First-principles data

PBEsol (partly with r²SCAN force constants) + T-matrix and Boltzmann transport run on gallium arsenide (GaAs), Y-on-Ga substitution, neutral, 1e20 defects/cm³ (remark: the same calculation in r2SCAN missed its lab check; from a small supercell, whose images affect the defect strongly) finished: mean phonon-defect scattering rate from the force-constant change alone (0.5 THz) = 0.26 ns⁻¹, mean phonon-defect scattering rate from the force-constant change alone (1 THz) = 10 ns⁻¹, mean phonon-defect scattering rate from the force-constant change alone (1.5 THz) = 140 ns⁻¹, mean phonon-defect scattering rate from the force-constant change alone (2 THz) = 88 ns⁻¹, mean phonon-defect scattering rate from the force-constant change alone (3 THz) = 46 ns⁻¹, mean phonon-defect scattering rate from the force-constant change alone (4 THz) = 4.9 ns⁻¹